Computed values

| Compound | Symmetry | Case | Theory | Remark | Result |
|---|---|---|---|---|---|
| alpha-quartz GeO2 | P3_121 | oxygen monovacancy paired with substitutional aluminum on the germanium site, charge 0, spin 1/2, about C1 symmetry, nucleus: O with 2 Ge at 1.74 to 1.78 Å, 1.78 Å from the atom with the most spin | HSE06 | - | a_iso(¹⁷O) -28.6 MHz; electron–nuclear dipolar coupling constant T for ¹⁷O (A∥ = A_iso + 2T) -22.1 MHz; net spin within the atom's Voronoi cell 0.123 electrons; s contribution to the site's PAW-sphere spin magnetisation 0.004 electrons; p contribution to the site's PAW-sphere spin magnetisation 0.107 electrons |
| nitrided SiO2 on the polar faces of 4H-SiC | - | C atom (bonded to 3 Si at 1.79 to 1.83 Å; 0.0 Å from the defect's centre; 0.9 Å into the 4H-SiC from the interface at the C face (000-1) of 4H-SiC) at a C dangling bond (backed by three Si) (charge -1; 0.9 Å into the 4H-SiC from the interface at the C face (000-1) of 4H-SiC) in a stack | r²SCAN ΔSCF on HSE06 geometries | atoms' shifts narrowly missed their lab check; one small model of the interface | C 1s binding energy minus its average over interior sites of the 4H-SiC without the defect -1.74 eV |
| Zr substitution for Hf at the (-111) twin boundary in m-HfO2 | - | substitutional on Hf, 0.6 Å off the boundary plane, supercell charge 0, area per solute 1.32 nm² | r²SCAN | not checked against measurements | ΔE_seg from a substitutional site in bulk HfO2 (negative = attractive) -0.05 eV |
| amorphous In-Ga-Zn oxide (In:Ga:Zn = 5:1:3) | - | H atom (neighbours Zn at 1.63 Å (which has 3 O), Zn at 1.77 Å (4 O); nearest O at 2.71 and 2.71 Å) at an O vacancy holding one H (charge 0; as H on metal; the missing O was bonded to 2 In and 2 Zn; nearest metals Zn at 2.0 Å, In at 2.1 Å, In at 2.1 Å, Zn at 3.2 Å and Zn at 3.5 Å) | LAK on r²SCAN geometries | not checked against measurements; a learned potential made the glass; it may ionize in a larger cell; this form is never the stable one in HSE06 | isotropic hyperfine coupling a_iso(¹H) 65.1 MHz; principal hyperfine parameter Aii of ¹H (smallest in magnitude) 62.7 MHz; ¹H hyperfine coupling tensor principal component (intermediate in magnitude) 63.2 MHz; principal value of A(¹H) with the largest magnitude 69.2 MHz |
| amorphous ternary oxide containing indium and zinc in a mole ratio of 1 to 2 | - | Zn atom (bonded to 4 O; 3.83 Å from the defect) at interstitial H (charge -1; as a hydroxyl; nearest metals Zn at 2.5 Å, Zn at 2.6 Å, Zn at 2.7 Å, Zn at 2.8 Å and Zn at 2.9 Å) | r²SCAN | not checked against measurements; a learned potential made the glass; it may ionize in a larger cell; metals trap two of the electrons, and in HSE06 such forms are almost never as stable as charge +1; includes a lasting rearrangement of the glass; without the cell's charged background, about 0.2 eV higher per unit of positive charge; with the core hole its sign may differ | initial-state zinc 1s core-electron binding energy minus its mean value in the film without defects 0.34 eV; initial-state ΔBE(Zn 1s) vs. the same atom without the defect 0.28 eV |
| splitting of surface-bound Si3H8 into adsorbed SiH3SiH2SiH2 and one hydrogen adatom on the silicon-terminated (112) face of tetragonal MoSi2 precovered with 5.6 iodine atoms per square nanometer | - | slab cell with a surface area of 1.24 nm² | r²SCAN+rVV10//rev-vdW-DF2 | not checked against measurements; the surface itself rearranges; the layer rearranges into a higher form than its reference, and a lower one may exist; the search may have missed a lower arrangement of the layer | ΔEr (each adsorbed species calculated separately) -0.13 eV |
| Al3Sc | Pm-3m | L12 structure, in biaxial tension in (111), equal strains in the plane, free along its normal | RPBE | past the first instability in r2SCAN | true stress averaged over the two in-plane directions at ε_biax = 12% 11.2 GPa; true stress averaged over the two in-plane directions at ε_biax = 14% 11.7 GPa; true stress averaged over the two in-plane directions at ε_biax = 16% 12.0 GPa; true stress averaged over the two in-plane directions at ε_biax = 18% 12.2 GPa; true stress averaged over the two in-plane directions at ε_biax = 20% 12.4 GPa; true stress averaged over the two in-plane directions at ε_biax = 22% 12.4 GPa |
| zinc-blende SiGe | - | substitutional zinc on the silicon site, an ordered alloy, charge -1, spin 1/2, about Cs symmetry, nucleus: Ge with 4 Si at 2.40 to 2.41 Å, 3.89 Å from the atom with the most spin | DD-PBE0 on HSE06 geometries | probably depends on the cell's size; the isotropic part lacks core polarization | ⁷³Ge Fermi contact hyperfine interaction -2.90 MHz; ⁷³Ge axial hyperfine parameter b (defined by A∥ = a + 2b) -1.71 MHz |
| MgO | Fm-3m | B on Mg's site next to Sc on Mg's site, in its lowest form at each charge | r²SCAN | the supercell may bias an open shell's anisotropy; not checked against measurements | biaxial strain coefficient of the defect formation energy ((001) plane, tensile positive), lowest value over all orientations, charge state +1, Fermi energy at the valence-band edge -91 meV/%; biaxial strain coefficient of the defect formation energy ((001) plane, tensile positive), highest value over all orientations, charge state +1, Fermi energy at the valence-band edge -71 meV/%; lowest slope of formation energy vs. tensile strain among defect orientations, uniaxial stress along [110], charge +1, Fermi level at the valence band maximum -75 meV/%; upper limit over orientations of the formation energy vs. tensile strain slope, uniaxial stress along [110], charge +1, Fermi energy at the valence band edge -11 meV/% |
| P21/c Hf0.75Zr0.25O2 with 6.25% of the cations replaced by Ga, charge-balanced by O vacancies at 1.56% site concentration | - | fully relaxed, single Hf23Zr7Ga2O63 SQS | GGA-PBEsol | not checked against measurements | relative energy (polar Pca2_1 phase = 0) -54.5 meV per formula unit |
| wurtzite GaN | P63mc | B on Ga's site next to S on N's site, charge +1, Cs symmetry, local vibrational mode: the 4th highest of 8, mainly a stretch of S-B, in a phonon gap | r²SCAN | its lab check passed, but had no case like this | harm. freq. 458 cm^-1; harmonic vibrational frequency with the defect's ¹¹B replaced by ¹⁰B 467 cm^-1 |
| amorphous In-Ga-Zn oxide (In:Ga:Zn = 1:3:6) | - | Ga atom (bonded to 4 O; 2.76 Å from the defect) at an O vacancy (charge +2; the missing O was bonded to 1 Ga and 3 Zn; nearest metals Zn at 2.3 Å, Zn at 2.5 Å, Zn at 2.6 Å, Ga at 2.8 Å and Zn at 3.2 Å) | r²SCAN | such values missed their lab check; a learned potential made the glass; includes a lasting rearrangement of the glass | C_Q(⁷¹Ga) -19.6 MHz; asymmetry parameter of the nuclear quadrupole interaction 0.77 |
| elementary step CH2C(C)CH2* → CH2C(C)CH* + H* on the Al/Cu-terminated η2-CuAl(001) surface, with cell axes ordered b < c < a | - | - | RPBE//rev-vdW-DF2 | not checked against measurements | ΔEr (each adsorbed species calculated separately) 1.24 eV |
| AlN | - | substitutional oxygen on the nitrogen site paired with substitutional germanium on the aluminum site, charge +1, spin 1/2, about Cs symmetry, nucleus: Al with 1 O at 1.83 Å and 3 N at 1.86 to 1.89 Å, 3.29 Å from the atom with the most spin, mean of 2 alike | DD-PBE0 on HSE06 geometries | this charge is never the stable one; the isotropic part lacks core polarization | isotropic hyperfine parameter a for ²⁷Al -4.67 MHz; axial part b of the aluminum-27 hyperfine interaction (A∥ = A_iso + 2b) 0.74 MHz |
| Al7BN8 | Cm | substitutional potassium on the aluminum site, ordered alloy, Wyckoff position 4b, coordinated by 4 N at an average distance of 1.90 Å | DD-RSH-CAM | a lower state may be missing | emission linewidth at 300 K for electron capture by the -1 charge state 0.67 eV |
| Ag | Fm-3m | 1/2⟨110⟩ edge dislocation with an O interstitial, b = 1/2⟨110⟩, line direction ⟨112⟩, slip plane (111), defect spacing of 9.9 Å along the line | GGA-PBEsol | - | nearest-neighbor distance of O in the bulk 2.21 angstrom; net charge on the oxygen atom from Löwdin population analysis, in the bulk -1.02 e |
| unpassivated clean GaAs(110) surface | - | reaction GaCl3(g) → GaCl2* + Cl* (dissociative adsorption; GaCl2 goes to the Ga atom and Cl to the As atom) at two top atoms that face each other across a trough (bare Ga and bare As), in-plane supercell area 1.35 nm² | r²SCAN+rVV10 | this method missed its lab check on barriers; a higher saddle may lie on the way | activation energy with respect to the adsorbed reactant 2.46 eV; ETS relative to separated reactants 0.19 eV; activation energy of the reverse reaction 0.77 eV |
| aqueous cleavage of the Si-O bond of Si(OH)3-OC(O)CH3 (a cluster model of deposited SiO2) by water | - | pure water, 3 explicit water molecules added, via the associative pathway | PBE0-D3(BJ)/SMD//B3LYP-D4 | this method missed its lab check; rough, as its top isn't a saddle | Gibbs free energy barrier at 25 °C (largest rise from the reactants or any preceding minimum) 37.8 kJ mol⁻¹; log10 of the pseudo-first-order Eyring rate constant per bond in s⁻¹ at 25 °C in pure water 6.2 |
| MgZnO2 (Pmc21) with 6.25% of the Zn sites occupied by Sn (1.3×10²¹ cm⁻³) | - | non-SOC calculation, ordered alloy host at its undoped r2SCAN lattice constants, periodic neutral impurity array | r²SCAN | not checked against measurements; one dopant per cell can't show mixed charge states | no. of free carriers per dopant (host conduction or valence band) 0.00 |
| Si–H hydrolysis step for Si(SiH3)2(OH)-H in water, facilitated by NH3 (silicon cluster model) | - | associative pathway, 3 additional explicit waters, etchant concentration 1 mol/L | ωB97M-V/SMD//B3LYP-D4 | this method missed its lab check | reactant complex (RC) electronic energy relative to infinitely separated reactants -43.0 kJ mol⁻¹; Eel(TS1) − Eel(separated reactants) for Si–O bond formation with H transfer -4.6 kJ mol⁻¹; ΔE_elec of the first intermediate (adduct) vs. separated reactants -22.0 kJ mol⁻¹; E_elec rel. to isolated reactants (2nd intermediate, bond broken, new group on centre) 2.8 kJ mol⁻¹; electronic energy of TS3 (H transfer) relative to the separated reactants 13.1 kJ mol⁻¹; ΔE_elec of the product complex vs. separated reactants -92.9 kJ mol⁻¹ |
| polar o-ZrO2 with 6.25% of the cations replaced by La and 1.56% of the O sites left vacant as compensation | - | film orientation (111), biaxial strain 0%, one Zr30La2O63 SQS, switching path: uniform, polar ↔ spacer layer swap | r²SCAN+rVV10 | this method missed its lab check; real films switch at far lower fields | intrinsic coercive field from max. dE/dP along the path, forward switching 8.4 MV/cm; intrinsic coercive field for backward switching, from the steepest slope of the energy path 2.4 MV/cm |
| Al(CH3)2Cl on Al/Co-terminated CoAl(110) in the presence of preadsorbed CH2CHCH2 (3.3 × 10¹⁴ cm⁻²) | - | slab cell with a surface area of 0.91 nm² | optB88-vdW//rev-vdW-DF2 | the same calculation in rev-vdW-DF2 missed its lab check on clean surfaces | adsorption energy E_ads (negative = bound) -1.46 eV |
| cerium-doped α-Ga2O3 (R-3c), 3.12% Ga-site substitution, 1.3×10²¹ cm⁻³ | - | periodic dopants in charge state q = 0, undoped lattice parameters from r2SCAN, w/o SOC | r²SCAN | not checked against measurements; dopant states pin the Fermi level, so the carrier count is an estimate; the valence band edge is ill-defined | computed centre of gravity of the majority-spin impurity band in the band gap above the top of the valence band 0.15 eV; computed low-energy edge of the spin-majority impurity band (IB) in the forbidden gap, measured from the VB top 0.01 eV; computed top of the majority-spin in-gap impurity band relative to the VBM 0.25 eV; occupation of the spin-up (majority) impurity band in the bandgap 100 %; in-gap IB weight on Ce (majority spin, ↑) 7 %; contribution from the neighbours of Ce to the impurity band in the band gap (majority spin) 43 % |
| N-vacancy defect near the interface of an amorphous Al2O3 film on amorphous Si3N4 | - | a-Si3N4 side, 3.1 Å from interface 2, site with 3 Si nearest neighbors | HSE06 | one site in one model; a metastable level; this method missed its lab check; includes rebonding | vertical transition level relative to the a-Si3N4 valence band maximum, q = -1 → 0 0.40 eV; structural relaxation energy after vertical charging, q = -1 to q = 0 1.86 eV; ΔQ between the relaxed geometries of charge states 0 and -1 8.7 amu^½ Å |